Simulation summary

At the DFT-HSE06 level, WVS₃Se (space group P3m1, trigonal) shows a largest local spin magnetic moment μ_spin of 1.013 Bohr magnetons. According to DFT-HSE06, the (112̄0) surface plane of CaBe₂As₂ (space group P3̄m1, trigonal) (slab thickness = 11.4 Å) has a calculated direct gap E_g,dir of 2.184 eV.